{"formula": "ZrNbMn2", "sg": "Fm-3m, cubic", "case": "(110) surface plane, film thickness 4.4 Å", "xc": "PBEsol", "surface energy [J m-2]": 2.16}
{"formula": "R-Nb2O5", "sg": "C2/m, monoclinic", "case": "(010) surface plane, film thickness 9.6 Å", "xc": "r2SCAN", "surface energy [J m-2]": 0.87}